Computed values

Cu₂FeGdNi₂ (Cmmm), (221) surface plane / r2SCAN / surface energy γ: 1.82 J/m²